First-principles data

According to PBEsol, Ag substituting for Mg in chalcopyrite MgGeAs2 (1 in 10) has a substitutional energy of 1.7 eV. According to PET-MAD-S 1.6 (machine-learned potential), Ta substituting for W in tetragonal W2Rh9Ga (space group No. 123) (1 in 8) has a substitutional energy of -1.5 eV. At the LDA level, Cu substituting for Ag (site 1 of 2) in monoclinic Ag2HgBr2I2 (space group No. 5) (1 in 10) shows a substitutional energy of 0.1 eV. At the MACE-MPA-0 (machine-learned potential) level, Se substituting for S (site 4 of 4) in Sc5S7 (space group C2/m) (1 in 21) shows a substitutional energy of 0.5 eV. At the AM05 level, Al substituting for Sn (next to 4 Ge) in rhombohedral ordered Sn0.5Ge0.5 (space group No. 166) (1 in 16) (remark: doubtful: it includes the strain energy of another functional's geometry) shows a substitutional energy of 0.0 eV. At the r2SCAN+D3(BJ) level, Au substituting for Zn (site 3 of 3) in rhombohedral ScZn3InO6 (space group No. 160) (1 in 9) shows a substitutional energy of 4.7 eV. According to LDA, Ir substituting for Co in cubic MgTaRuCo (space group No. 216) (1 in 8) (remark: doubtful: it includes the strain energy of another functional's geometry) has a substitutional energy of -1.0 eV. According to HSE06, Hg substituting for Zn (site 1 of 5) in MgZn5SeTe5 (space group P1) (1 in 10) (remark: doubtful: it includes the strain energy of another functional's geometry) has a substitutional energy of 0.8 eV.